DFT results

Calculations on Ti4PbCaBa2O12 (I4mm, no. 107) with DFT (PBEsol) yield an energy relative to the composition-weighted average of BaPbTi2O6 and BaCaTi2O6 in their P4mm forms of 2.035 meV atom⁻¹.